Within r²SCAN, Co on Ir's site at the coherent twin boundary on (111) in Ir [Fm-3m] is found to have a μ(Co) at the nearest site to the fault plane of 2.03 μ_B and a magnetic moment of the cobalt atom at a site remote from the fault plane of 1.99 μ_B.